DFT results

DFT (PBE) predicts that Co2NiSi6 (space group Cmcm, No. 63) has an enthalpy of formation of -0.4 eV/atom.
DFT (PBE) predicts that HfTiSi4 (space group Amm2) (remark: doubtful: it includes the strain energy of another functional's geometry) has an enthalpy of formation of -0.6 eV/atom.
DFT (PBE) gives zinc-blende ZnO an enthalpy of formation of -1.4 eV/atom. Measurements on ZnO (zincite, P63mc) find a formation enthalpy of -348.3 kJ/mol (298 K).
DFT-LDA predicts that Ca2BiBr (space group P-6m2) has an enthalpy of formation of -1.4 eV/atom.
SevenNet-0 (machine-learned potential) predicts that ordered HgSe0.5Te0.5 (space group Pmc21, No. 26) has an enthalpy of formation of -0.2 eV/atom.
DFT-LDA predicts that Pb2SnRuO6 (space group P4/mmm, No. 123) has an enthalpy of formation of -1.4 eV/atom.
r2SCAN+D3(BJ) predicts that AgSn (space group R-3m) (remark: doubtful: it includes the strain energy of another functional's geometry) has an enthalpy of formation of 0.1 eV/atom.
DFT (PBEsol) predicts that ordered Ru2Hf0.5Zr0.5Si2 (space group P4/mmm, No. 123) has an enthalpy of formation of -0.8 eV/atom.
MACE-MPA-0+D3(BJ) (machine-learned potential) gives In3Al3AsSb5 (space group Pmm2, No. 25) an enthalpy of formation of -0.1 eV/atom.
DFT (PBEsol) predicts that Li4NCl (space group R-3m) has an enthalpy of formation of -0.9 eV/atom.
SevenNet-l3i5+D3(BJ) (machine-learned potential) gives GdScF6 (space group P-3m1, No. 164) an enthalpy of formation of -4.0 eV/atom.
r2SCAN meta-GGA gives Cd4HgSe5 (space group P3m1) (P3m1 order with 10% unlike pairs) an enthalpy of formation of -0.6 eV/atom.
PET-OMat-S (machine-learned potential) gives FeCo6Ni (space group Pm, No. 6) an enthalpy of formation of 0.0 eV/atom.
r2SCAN meta-GGA gives ordered InAs0.5Sb0.5 (space group P4mm, No. 99) (initial structure: P4mm) an enthalpy of formation of 0.0 eV/atom.
r2SCAN+D4 gives cubic indium oxide (remark: doubtful: it includes the strain energy of another functional's geometry) an enthalpy of formation of -1.9 eV/atom. Experiment gives In2O3 (Ia-3) a formation enthalpy of -926 kJ/mol (bixbyite).
AM05 predicts that LaBiAl2O6 (space group Fm-3m, No. 225) (remark: doubtful: it includes the strain energy of another functional's geometry) has an enthalpy of formation of -2.7 eV/atom.
MACE-MPA-0 (machine-learned potential) gives IrNiSi2 (space group Pmc21) an enthalpy of formation of -0.6 eV/atom.
MACE-MPA-0 (machine-learned potential) gives SnSi3C2Ge2 (space group P3m1) an enthalpy of formation of 0.1 eV/atom.
PET-OMat-S (machine-learned potential) predicts that Mn2SbBi (space group P-6m2) has an enthalpy of formation of 0.1 eV/atom.
DFT (PBEsol) gives HfO2 (space group C2/m) (remark: doubtful: it includes the strain energy of another functional's geometry) an enthalpy of formation of -3.6 eV/atom. In the lab, HfO2 (phase not stated) shows a formation enthalpy of -273.6 kcal/mol (298.15 K, combustion calorimetry).
DFT (PBEsol) predicts that CaTi2O4-type magnesium aluminate has an enthalpy of formation of -3.0 eV/atom. Experimentally, MgAl2O4 (spinel, Fd-3m) has a formation enthalpy of -553 kcal/mol (298 K).
LAK predicts that ordered AlP0.5As0.5 (space group Cm, No. 8) (remark: doubtful: it includes the strain energy of another functional's geometry) has an enthalpy of formation of -0.7 eV/atom.
DFT (PBE) gives NbWCN (space group Pmm2, No. 25) an enthalpy of formation of -0.6 eV/atom.
rev-vdW-DF2 gives GeTe (germanium telluride) (space group F-43m, No. 216) an enthalpy of formation of 0.2 eV/atom. Experimentally, GeTe (R3m) has a formation enthalpy of -7.8 kcal/mol (298 K).